Simulation summary

r²SCAN+rVV10 gives BiNbSb2Te6 (space group #2) a magnetic moment per atom of 0.00 μB per atom.
r²SCAN+rVV10 predicts that Nb2SeS2 (space group C2221) has a V/N of 19.1 Å³ per atom.